Formula; Symmetry; Case; Functional; Surface energy σ [J/m²]
AlIn4P3As2(11-20); R3m, #160; film 4.1 angstroms in thickness; LDA; 0.61